Computed values

At the PBEsol on rescaled r2SCAN geometries level, a free-standing (110) nanofilm (thickness 0.68 nm) of Ir (Fm-3m, no. 225) (5-atomic-layer slab, ordered Cl adsorption on the top side at a coverage of 9.5 × 10¹⁴ atoms/cm², conduction along [1-10] at 300 K) (remark: not checked against measurements; functionals differ widely on its moments; the adsorbed atoms are so close that they probably repel and overlap) shows a ballistic conductance per width (Fermi level shifted by -0.2 eV) of 11.6 G₀/nm, a ballistic conductance per width (Fermi level shifted by -0.1 eV) of 12.9 G₀/nm, a ballistic conductance per width (Fermi level shifted by +0.1 eV) of 14.4 G₀/nm and a ballistic conductance per width (Fermi level shifted by +0.2 eV) of 12.7 G₀/nm.
According to PBEsol on rescaled r2SCAN geometries, a free-standing (110) nanofilm (thickness 1.84 nm) of Al<sub>2</sub>Cu (I4/mcm, no. 140) (17-layer slab, Al-terminated on both sides, outermost Al–Al interlayer spacing 1.35 Å before relaxation, transport along [001] at 300 K) (remark: not checked against measurements) has a ballistic conductance per width (Fermi level shifted by -0.2 eV) of 21.5 G₀/nm, a ballistic conductance per width (Fermi level shifted by -0.1 eV) of 21.6 G₀/nm, a ballistic conductance per width (Fermi level shifted by +0.1 eV) of 21.2 G₀/nm and a ballistic conductance per width (Fermi level shifted by +0.2 eV) of 20.2 G₀/nm.
According to RPBE on rescaled r2SCAN geometries, a free-standing (111) nanofilm (thickness 2.27 nm) of Cu (Fm-3m, no. 225) (11-atomic-layer film with current flowing along [10-1] at 300 K) (remark: not checked against measurements) has a ballistic conductance per width (Fermi level shifted by -0.2 eV) of 33.0 G₀/nm, a ballistic conductance per width (Fermi level shifted by -0.1 eV) of 33.3 G₀/nm, a ballistic conductance per width (Fermi level shifted by +0.1 eV) of 34.2 G₀/nm and a ballistic conductance per width (Fermi level shifted by +0.2 eV) of 34.1 G₀/nm.
According to PBEsol on rescaled r2SCAN geometries, a free-standing (001) nanofilm (thickness 1.07 nm) of TiSi<sub>2</sub> (Fddd, no. 70) ([1-10] transport at 300 K, thickness of 5 atomic layers, lattice parameters ordered a < b < c) (remark: not checked against measurements; functionals differ widely on its moments) has a ballistic conductance per width (Fermi level shifted by -0.2 eV) of 4.36 G₀/nm, a ballistic conductance per width (Fermi level shifted by -0.1 eV) of 4.47 G₀/nm, a ballistic conductance per width (Fermi level shifted by +0.1 eV) of 6.66 G₀/nm and a ballistic conductance per width (Fermi level shifted by +0.2 eV) of 7.45 G₀/nm.
At the PBEsol + non-self-consistent spin-orbit coupling on rescaled r2SCAN geometries level, a free-standing (100) nanofilm (thickness 0.68 nm) of AlMo<sub>3</sub> (Pm-3n, no. 223) (5-atomic-layer film at 300 K, mixed Al–Mo termination at each surface, current flow along the less conducting <100> direction in the film plane) (remark: not checked against measurements; functionals differ widely on its moments) shows a ballistic conductance per width of 5.48 G₀/nm, a ballistic conductance per cross-sectional area of 0.628 ×10¹⁵ S/m², a ratio to the bulk's ballistic conductance per area of 1.13 and a ratio to the bulk's conductivity (at the same constant relaxation time) of 0.862.
According to r2SCAN meta-GGA, a free-standing (100) nanofilm (thickness 3 nm) of Mo (Im-3m, no. 229) (19-atomic-layer film with current flowing along [001] at 300 K) (remark: not checked against measurements) has a ballistic conductance per width (Fermi level shifted by -0.2 eV) of 32.8 G₀/nm, a ballistic conductance per width (Fermi level shifted by -0.1 eV) of 29.1 G₀/nm, a ballistic conductance per width (Fermi level shifted by +0.1 eV) of 31.7 G₀/nm and a ballistic conductance per width (Fermi level shifted by +0.2 eV) of 35.3 G₀/nm.
According to RPBE on rescaled r2SCAN geometries, a free-standing (10-10) nanofilm (thickness 0.71 nm) of Os (P6<sub>3</sub>/mmc, no. 194) (6 atomic layers, both surfaces Os-terminated and cleaved 0.79 Å above the next layer, T = 300 K, transport along [1-210]) (remark: not checked against measurements; functionals differ widely on its moments) has a ballistic conductance per width (Fermi level shifted by -0.2 eV) of 14.8 G₀/nm, a ballistic conductance per width (Fermi level shifted by -0.1 eV) of 16.1 G₀/nm, a ballistic conductance per width (Fermi level shifted by +0.1 eV) of 13.8 G₀/nm and a ballistic conductance per width (Fermi level shifted by +0.2 eV) of 13.3 G₀/nm.
According to r2SCAN on rescaled PBEsol geometries, a free-standing (111) nanofilm (thickness 2.2 nm) of Co (Fm-3m, no. 225) (11-atomic-layer film with current flowing along [10-1] at 300 K) (remark: not checked against measurements) has a ballistic conductance per width of 32.7 G₀/nm, a ballistic conductance per cross-sectional area of 1.14 ×10¹⁵ S/m², a ratio to the bulk's ballistic conductance per area of 0.875, a ratio to the bulk's conductivity (at the same constant relaxation time) of 0.856 and a share of the ballistic conductance in the majority spin channel of 50 %.
According to r2SCAN meta-GGA, a free-standing 1.16 nm thick (110) film of Ag (Fm-3m) (8 atomic layers, 300 K, current along [1-10]) (remark: not checked against measurements) has a ballistic conductance per width (Fermi level shifted by -0.2 eV) of 13.7 G₀/nm, a ballistic conductance per width (Fermi level shifted by -0.1 eV) of 14.0 G₀/nm, a ballistic conductance per width (Fermi level shifted by +0.1 eV) of 14.3 G₀/nm and a ballistic conductance per width (Fermi level shifted by +0.2 eV) of 14.4 G₀/nm.
At the r2SCAN meta-GGA level, a free-standing (0001) nanofilm (thickness 1.07 nm) of Ru (P6<sub>3</sub>/mmc, no. 194) (5-atomic-layer film with current flowing along [11-20] at 300 K) (remark: not checked against measurements) shows a ballistic conductance per width of 24.3 G₀/nm, a ballistic conductance per cross-sectional area of 1.77 ×10¹⁵ S/m², a ratio to the bulk's ballistic conductance per area of 1.21 and a ratio to the bulk's conductivity (at the same constant relaxation time) of 1.02.
According to r2SCAN meta-GGA, a free-standing (111) nanofilm (thickness 1.84 nm) of CoSi<sub>2</sub> (Fm-3m, no. 225) (atomic layers: 18, termination: Si on Co (both faces), unrelaxed first interlayer spacing: 0.77 Å, temperature: 300 K, current direction: [1-21]) (remark: not checked against measurements) has a ballistic conductance per width (Fermi level shifted by -0.2 eV) of 19.4 G₀/nm, a ballistic conductance per width (Fermi level shifted by -0.1 eV) of 19.6 G₀/nm, a ballistic conductance per width (Fermi level shifted by +0.1 eV) of 18.5 G₀/nm and a ballistic conductance per width (Fermi level shifted by +0.2 eV) of 15.7 G₀/nm.
According to RPBE on rescaled r2SCAN geometries, a free-standing (110) nanofilm (thickness 0.21 nm) of AlRh (Pm-3m, no. 221) (1 ML, T = 300 K, I ∥ [001]) (remark: not checked against measurements) has a ballistic conductance per width (Fermi level shifted by -0.2 eV) of 3.97 G₀/nm, a ballistic conductance per width (Fermi level shifted by -0.1 eV) of 3.91 G₀/nm, a ballistic conductance per width (Fermi level shifted by +0.1 eV) of 3.47 G₀/nm and a ballistic conductance per width (Fermi level shifted by +0.2 eV) of 2.82 G₀/nm.